{"formula": "Li₆YLuAs₄", "sg": "C2/m", "case": "+2% equibiaxial strain in (100)", "xc": "PET-OMat-S (machine-learned potential)", "volume [Å³/atom]": 18}
{"formula": "KGaSi", "sg": "P63/mmc", "xc": "DFT (PBEsol)", "remark": "without LO-TO splitting", "highest zone-center phonon [cm-1]": 376}
{"formula": "zircon-type YVO₄", "case": "at 3 GPa", "experiment": "YVO4 (I41/amd) at ambient pressure: band gap = 3.8 eV", "xc": "hybrid DFT (HSE06)", "computed smallest direct gap [eV]": 4.475}
{"formula": "Pb₂In₂O₅", "sg": "P4/mmm", "xc": "SCAN+rVV10", "volume [Å³/atom]": 15}
{"formula": "LaSO", "sg": "I4/mmm", "xc": "DFT (r2SCAN)", "lattice constant a [Å]": 4.051, "lattice constant c [Å]": 15.03, "density [g/cm³]": 5.036, "mean distance to the nearest neighbour [Å]": 2.286}
{"formula": "SnZnSe₂", "sg": "R3m", "case": "at 1 GPa", "xc": "DFT (LDA)", "volume [Å³/atom]": 25}
{"formula": "PtAg", "sg": "P6̄m2", "xc": "MS2", "volume [Å³/atom]": 16}
{"formula": "HfS", "sg": "I4₁md", "xc": "DFT (LDA)", "remark": "without LO-TO splitting", "highest zone-center phonon [cm-1]": 376}
{"formula": "InAl₂N₃", "sg": "P3m1", "case": "ε_biax = +2.25% in the (101̄0) plane, all other strains zero", "xc": "DFT (r2SCAN)", "remark": "doubtful", "static dielectric constant": 10}
{"formula": "FeOsRhGe", "sg": "F4̄3m", "xc": "DFT (LDA)", "density of states within about 0.2 eV of the Fermi level [states/eV per atom]": 0.939, "mean Fermi velocity [10⁵ m/s]": 2.379, "spin polarisation near the Fermi level [%]": -46.82, "largest spin moment on one atom [μB]": 2.890}
{"formula": "In5N4P", "sg": "R3m", "case": "at 5 GPa", "xc": "DFT (PBEsol)", "computed band gap [eV]": 0.0}
{"formula": "Fr₂Cs₂CuBr₃", "sg": "Cmmm", "xc": "DFT (PBEsol)", "bulk modulus [GPa]": 11}